r²SCAN+D3(BJ) gives α-BeCl2 [Ibam] a lowest optical phonon frequency at Γ (imaginary shown as negative) of 78.66 1/cm.